First-principles data

formula  symmetry  system  method  remark  result
gas-phase dissociative electron attachment e⁻ + InMe2(OPh) → InMe2⁻ + OPh  -  -  ωB97M-V//ωB97X-D3(BJ)  not checked against measurements  thermochemical threshold at 0 K 1.65 eV
the gas-phase reaction SiH2(NMe2)2 → SiH3(NMe2) + MeN=CH2  -  -  PBE0-D3(BJ)  not checked against measurements  reaction enthalpy ΔH_r at T = 298 K 171.0 kJ mol⁻¹; ΔS_rxn at 298 K and 1 bar 175 J/(mol K)
a-InGaZnO₄ with 6.9 OH/nm²  -  reaction O-Mg(C5H5)* + H2O → O-Mg(OH)* + CpH (co-reactant's ligand exchange; following O-H* + MgCp2 → O-Mg(C5H5)* + CpH; the grafted Mg is bonded to one O and one OH of the surface), A = 1.16 nm² per surface cell  r²SCAN+rVV10  not checked against measurements; one patch of a glass that a learned potential made  E_ads of the unreacted molecule (negative = bound) -1.11 eV; reaction energy from separated reactants to separated products 0.31 eV; reaction energy at the most stable site found, from separated reactants to separated products -0.10 eV; reaction energy from separated reactants to adsorbed products, before desorption -0.55 eV; desorption energy of the volatile product 0.86 eV
iridium  Fm3̄m, No. 225  O trapped at a vacancy, O coordinated by 3 Ir  PBEsol on rescaled r²SCAN geometries  not checked against measurements  E_b of interstitial O to the vacancy (no ZPE, E_b > 0 for attraction) 2.24 eV; trapping energy of interstitial oxygen at the vacancy (positive if trapping is favourable, including r2SCAN zero-point energy) 2.27 eV
CH₃CH₂CH₂CH₃_ads on ruthenium (101̄5)  -  -  rev-vdW-DF2  -  change in zero-point energy upon adsorption -0.04 eV; net Bader charge of the adsorbate 0.03 e; Δφ on adsorption at 1.35 nm² per adsorbate -0.70 eV; upper end of the adsorbate's harmonic vibrational spectrum 3008 cm-1
wurtzite aluminium nitride  -  In substituting for Al, with 1 × 10²⁰ cm⁻³ of charge-neutral defects  HSE06 (partly with r²SCAN force constants) + T-matrix and Boltzmann transport  the same calculation in r2SCAN missed its lab check  300 K lattice thermal conductivity k_⊥c 138 W/mK; lattice thermal conductivity along the c axis at 300 K 140 W/mK
Al(001)/P4mm-BaTiO₃(001)/Al(001) junction in short circuit  -  17 cation planes thick, ending in TiO2, fcc Al strained to fit the film, abrupt single-domain model  LDA on r²SCAN+rVV10 geometries  not checked against measurements; carriers spilled into the film in r2SCAN+rVV10, so barriers and fields reflect a pinned band edge, not the interface  E_z in the film (+z along the out-of-plane polarization) 0.0 MV/cm
one Ne atom on free-standing monolayer 1H-MoS2 with one Mo vacancy  -  in its physisorption well  HSE06-D3(BJ) on r²SCAN+rVV10 geometries  -  computed gap between the highest occupied and lowest unoccupied states at Γ for a sheet supercell of 80 atoms 0.90 eV